Simulation summary

* MgAl2O4 (#141), Se atom occupying an Al lattice site, 1 in 8: r²SCAN M_tot per cell 0.998 μ_B, largest local magnetic moment (spin contribution) 0.423 μ_B
* Ti3AlC (#221), Nb atom occupying a Ti lattice site, 1 in 24: r²SCAN a 4.172 Å, ⟨d⟩ from the doped site to its 2 NNs 2.157 Å, relative variation of the volume per atom 0.379 %